{"formula": "CdMgO2", "sg": "R-3m, rhombohedral", "xc": "HSE06 hybrid DFT", "computed smallest direct gap [eV]": 3.228}